Calculations on Nb2WMo (P4/mmm) with r²SCAN yield a phonon-limited in-plane resistivity ρab at 300 K of 4.616 micro-ohm cm, a ρph(300 K) along c of 4.878 micro-ohm cm, an electron-phonon coupling constant λ of 0.267 and an electron mean free path at 300 K of 15.92 nm.